Simulation summary

Formula, Symmetry, System, Method, Calculated E_gap [eV], experiment
La2Pd2Ge, -, "(100) film, about 11 Å thick (on the ordered crystal's own axes)", SOGGA, 0.0, -
HfNiGe, "Pnma, no. 62", -, r2SCAN+rVV10, 0.0, -
Sc6RuCo (1 0 0) surface, "I4/mmm, no. 139", 6.7 Å slab, PBEsol, 0.0, -
NbO2 (0 0 1) surface, "P21/c, no. 14", 10.1 Å slab, HSE06, 1.4, bulk NbO2 (I41/a): band gap = 0.88 eV